DFT (r2SCAN) predicts that Ti6Nb2VZn3 (space group #65) has a lowest optical phonon frequency at Γ (imaginary shown as negative) of 35.96 cm⁻¹.